HfCl4/H:4H-SiC(000-1), with each top-layer C bonded to a single H, molecular adsorbate, areal density 1.02 nm⁻²
functional: HSE06-D3//r2SCAN+rVV10
remark: not checked against measurements
energy of adsorption, negative when adsorption is favorable: -0.61 eV

MoOCl4 adsorbed on Mo(110) precovered with 23.2 B per nm², 1.12 nm² cell
functional: rev-vdW-DF2
remark: this method missed its lab check on clean surfaces; an adsorbed state may be short-lived
E_ad (negative = bound): -2.01 eV

MeOH adsorbed on Si(100)-(2×1), with one OH and one H on each dimer, and every OH on the same side of the row, molecular adsorbate, areal density 0.85 nm⁻²
functional: RPA+rSE@PBEsol//r2SCAN+rVV10
remark: not checked against measurements
energy of adsorption, negative when adsorption is favorable: -0.77 eV

SiMe3(NHSiMe3) adsorbed on hydroxylated monoclinic ZrO2(-111), with 4.5 bridging OH per nm², molecular adsorbate, areal density 0.75 nm⁻²
functional: ωB97M-V//r2SCAN+rVV10
remark: not checked against measurements; a bond of the surface opens
energy of adsorption, negative when adsorption is favorable: -1.25 eV

HCl adsorbed on fluorinated MgO(111), with 13.1 bridging F per nm², molecular adsorbate, areal density 1.09 nm⁻²
functional: RPBE-D3//r2SCAN+rVV10
remark: not checked against measurements
energy of adsorption, negative when adsorption is favorable: -0.17 eV

SiMe3(NMe2) adsorbed on α-cristobalite SiO2(101) with 2.4 OSiMe3 and 2.4 OH per nm², coverage 0.61 per nm², intact
functional: RPBE-D3//r2SCAN+rVV10
remark: not checked against measurements; one of several forms of this termination
energy of adsorption, negative when adsorption is favorable: -0.48 eV

CH3NH2* on Al-terminated θ-CuAl2(001)
functional: optB88-vdW//rev-vdW-DF2
remark: the same calculation in rev-vdW-DF2 missed its lab check
E_ad (negative = bound): -1.14 eV
formation energy E_f with respect to gaseous CH4, NH3 and H2: -0.11 eV

InMe3 adsorbed on amorphous Si2N2O with 1.7 NH2, 3.4 OH and 3.4 NH per nm², coverage 0.85 per nm², intact
functional: rev-vdW-DF2//r2SCAN+rVV10
remark: not checked against measurements; one small patch, and a learned potential made the glass; the surface is metastable, as it has a lower form
energy of adsorption, negative when adsorption is favorable: -0.84 eV

CH3OH adsorbed on the Al/Rh-terminated RhAl(110) surface
functional: r2SCAN+rVV10//rev-vdW-DF2
remark: the same calculation in rev-vdW-DF2 missed its lab check
E_ad (negative = bound): -0.78 eV
formation energy E_f with respect to gaseous CH4, H2O and H2: 0.50 eV

In(NMe2)3 adsorbed on hydroxylated bixbyite In2O3(111), with 3.4 bridging OH per nm², molecular adsorbate, areal density 0.56 nm⁻²
functional: HSE06-D3//r2SCAN+rVV10
remark: not checked against measurements; counts from the monomer, though the vapour can be largely dimers; at best metastable, as a reacted form is lower in r2SCAN+rVV10; a bond of the surface opens
energy of adsorption, negative when adsorption is favorable: -3.15 eV

N2 adsorbed on Mo/Si-terminated tetragonal MoSi2(110)
functional: rev-vdW-DF2
remark: this method missed its lab check
E_ad (negative = bound): -1.01 eV
ΔE_form (ref. NH3(g) and H2(g)): 0.68 eV

EtNH2 adsorbed on β-Si3N4(0001) with 6.0 NH2 and 6.0 NH per nm², coverage 0.67 per nm², intact
functional: ωB97M-V//r2SCAN+rVV10
remark: not checked against measurements
energy of adsorption, negative when adsorption is favorable: -0.40 eV

CH3CH(CH3)NCHCHNH adsorbed on the Ni/Si-terminated NiSi(111) surface
functional: rev-vdW-DF2
remark: this method missed its lab check; the surface itself rearranges
E_ad (negative = bound): -3.61 eV
formation energy E_f with respect to gaseous CH4, NH3 and H2: 2.92 eV

SiO adsorbed on Co/Si-terminated CoSi(100)
functional: rev-vdW-DF2
remark: this method missed its lab check
E_ad (negative = bound): -2.54 eV
formation energy E_f with respect to gaseous H2O, SiH4 and H2: -1.24 eV

thiophene adsorbed on fluorinated α-Al2O3(0001), with 15.3 bridging F per nm², molecular adsorbate, areal density 0.73 nm⁻²
functional: rev-vdW-DF2//r2SCAN+rVV10
remark: not checked against measurements
energy of adsorption, negative when adsorption is favorable: -0.29 eV

SiBr2Cl2 on Si-terminated TaSi2(10-12)
functional: optB88-vdW//rev-vdW-DF2
remark: the same calculation in rev-vdW-DF2 missed its lab check
E_ad (negative = bound): -0.59 eV
ΔE_form (ref. HCl(g), SiH4(g), HBr(g), H2(g)): -3.76 eV